Simulation summary

Formula & Symmetry & System & Theory & Remark & Volume [Å^3/atom] \\
\hline
Cu2InN & Cmcm & - & DFT-PBE & - & 17.7 \\
NaLiMn2S4 & Pm & -1.5% (001) biaxial strain & DFT-PBE & - & 21.5 \\
Sn2Ge2Se3Te & P4/mmm & at 2 GPa & DFT-r2SCAN & - & 25.2 \\
Fe5NiO8 & R-3m & +0.75% biaxial strain in the (10-10) plane & DFT-PBE & not the ground state; doubtful: the run may have ended in a false, metastable or unconverged electronic or spin state & 10.0 \\